First-principles data

Calculations on a surface Ni atom (bonded to 9 Ni, and to C of the adsorbate; 0.1 Å above the adsorbate-free surface's top heavy atom; one of 4 alike) beside the adsorbed product of the step CoCp(CO)2 → Co(C5H5)(CO)* + CO* on bare Ni(111) surface (at a coverage of 1.20/nm²) with r²SCAN ΔSCF on r²SCAN+rVV10 geometries (remark: its lab check passed, but had no case like this; its calibration, in a metal, may not carry over; the product may have lower forms; about the mean of a spin-split line) yield a binding energy of the Ni 2p3/2 photoemission line (zero at the Fermi level, calibrated using one measured line) of 852.16 eV.
With PBEsol ΔSCF on r²SCAN+rVV10 geometries, we obtain for a surface Ni atom (bonded to 6 Si, and to Nb of the adsorbate; 1.3 Å below the adsorbate-free surface's top heavy atom; one of 2 alike) beside reacted NbCl5 (split into Cl3Nb (on Ni and Si), Cl (on Si) and Cl (on Ni and Si)) on clean NiSi(010) (Pnma setting, b the shortest axis) (at a coverage of 0.89/nm²) (remark: its lab check passed, but had no case like this; the thin slab distorts; the surface is metastable, as it has a lower form; its calibration, in a metal, may not carry over; other products may be lower) a binding energy of the Ni 2p3/2 photoemission line (zero at the Fermi level, calibrated using one measured line) of 853.10 eV.